First-principles data

Calculations on the B_Ga-P_N associate in wurtzite GaN (charge +1, spin 1/2, about Cs symmetry, nucleus: Ga with 3 N at 1.92 to 1.93 Å and 1 P at 2.25 Å, 2.25 Å from the atom with the most spin, mean of 2 alike) with HSE06 (remark: this charge is never the stable one; the isotropic part lacks core polarization) yield a smallest-magnitude principal value of the ⁶⁹Ga hyperfine tensor of -29.8 MHz, a ⁶⁹Ga principal hyperfine coupling constant (second largest in magnitude) of -41.7 MHz and a ⁶⁹Ga A-tensor eigenvalue of largest magnitude of -43.2 MHz.
With HSE06, we obtain for the Si_Ga-Te_P associate in cubic GaP (charge +1, spin 1/2, about C3v symmetry, nucleus: Ga with 4 P at 2.36 to 2.37 Å, 7.74 Å from the atom with the most spin, mean of 6 alike) (remark: this charge is never the stable one; rough, as it's sensitive to the k-mesh; the isotropic part lacks core polarization) a smallest-magnitude principal value of the ⁶⁹Ga hyperfine tensor of 13.2 MHz, a ⁶⁹Ga principal hyperfine coupling constant (second largest in magnitude) of 13.4 MHz and a ⁶⁹Ga A-tensor eigenvalue of largest magnitude of 14.8 MHz.